DFT results

HSE06 predicts that HfTi2GeO8 (Imm2) (on the lattice of HfSn2GeO8) has a computed E_g (direct) of 2.910 eV.